Simulation summary

1. the reaction HMe-amd* → Me-amd* + H* on Si-terminated CoSi2(111), HMe-amd: N,N'-dimethylacetamidine, Me-amd: N,N'-dimethylacetamidinate: rev-vdW-DF2 (remark: this method missed its lab check) activation barrier relative to the adsorbed reactant 0.83 eV, apparent activation barrier, referenced to the gas-phase reactant -0.70 eV
2. AlHI2* → AlHI* + I* on Al/Ir-terminated IrAl(110): optB88-vdW//rev-vdW-DF2 (remark: the same calculation in rev-vdW-DF2 missed its lab check; a bond is so stretched that an adsorbate may be little more than its pieces; the barrier may be too low, as DFT didn't follow the whole path) activation barrier relative to the adsorbed reactant 0.28 eV
3. decomposition of surface-bound AlHF to surface-bound AlF and hydrogen adatom on Ru(0001): optB88-vdW//rev-vdW-DF2 (remark: the same calculation in rev-vdW-DF2 missed its lab check) activation barrier relative to the adsorbed reactant 0.05 eV
4. the reaction CNH2* → CNH* + H* on Mo(111): rev-vdW-DF2 (remark: this method missed its lab check) activation barrier relative to the adsorbed reactant 0.90 eV
5. splitting of CH3CH* into CH3* and CH* on the TaSi2(10-12) surface with silicon as the outermost layer: r²SCAN+rVV10//rev-vdW-DF2 (remark: the same calculation in rev-vdW-DF2 missed its lab check) activation barrier relative to the adsorbed reactant 1.77 eV
6. F–Si bond scission of SiF* to F* + Si* over Ir(111): optB88-vdW//rev-vdW-DF2 (remark: the same calculation in rev-vdW-DF2 missed its lab check) activation barrier relative to the adsorbed reactant 2.01 eV
7. the reaction Al(CH3)2(Cp)* → Al(CH3)(Cp)* + CH3* on Al-terminated RuAl(100): optB88-vdW//rev-vdW-DF2 (remark: the same calculation in rev-vdW-DF2 missed its lab check) activation barrier relative to the adsorbed reactant 0.78 eV, apparent activation barrier, referenced to the gas-phase reactant -0.88 eV
8. the reaction SiH2N(C(CH3)(NCH3))(CH3)* → SiHN(C(CH3)(NCH3))(CH3)* + H* on Cu(111): optB88-vdW//rev-vdW-DF2 (remark: the same calculation in rev-vdW-DF2 missed its lab check) activation barrier relative to the adsorbed reactant 0.64 eV
9. reaction MoH2(Cp)* → MoH2* + (Cp)* on Si-terminated Mo3Si(110): rev-vdW-DF2 (remark: this method missed its lab check) activation barrier relative to the adsorbed reactant 2.42 eV
10. H abstraction from NH3* forming NH2* and H* on Rh(111) functionalized with 1.9 acac per nm², 1.57 nm² cell, acac: acetylacetonate: r²SCAN+rVV10//rev-vdW-DF2 (remark: the same calculation in rev-vdW-DF2 missed its lab check on clean surfaces' barriers; the slab's lower magnetic state isn't used) activation barrier relative to the adsorbed reactant 1.56 eV, reverse activation energy relative to the separately adsorbed products 1.28 eV
11. reaction Ni(CH3CH(CH3)NCHCNCH(CH3)CH3)(iPr-dad)* → Ni(iPr-dad)* + CH3CH(CH3)NCHCNCH(CH3)CH3* on Si-terminated NiSi2(111), iPr-dad: 1,4-diisopropyl-1,4-diazabutadiene: r²SCAN+rVV10//rev-vdW-DF2 (remark: the same calculation in rev-vdW-DF2 missed its lab check) activation barrier relative to the adsorbed reactant 1.13 eV
12. the reaction SiBrCl3* → SiBrCl2* + Cl* on Si-terminated Mo5Si3(110): rev-vdW-DF2 (remark: this method missed its lab check) activation barrier relative to the adsorbed reactant 0.50 eV, apparent activation barrier, referenced to the gas-phase reactant 0.07 eV